r2SCAN+rVV10 run on orthorhombic NiB (110) on tetragonal BaWO4 (001) finished: shortest nearest-neighbour distance across the interface = 1.99 angstrom, interfacial dipole energy = 1.14 eV
r2SCAN+rVV10 with HSE06 band edges run on P6222 NbGe2(10-11) on Pca21 ZrO2(100) (remark: this method failed a lab check: a barrier's change between two metals on one substrate) finished: electron barrier height = 1.82 eV, hole barrier height = 3.68 eV
r2SCAN+rVV10 run on cubic Na (100) on orthorhombic Mg2PN3 (100) finished: shortest nearest-neighbour distance across the interface = 2.34 angstrom, interfacial dipole energy = 0.524 eV
r2SCAN+rVV10 run on P63/mmc Ti2AlN(0001) on P63/mcm Ti5Si3(10-10) finished: work of separation = 4.60 J/m², shortest nearest-neighbour distance across the interface = 2.52 angstrom, work function difference (Ti2AlN minus Ti5Si3) = 0.204 eV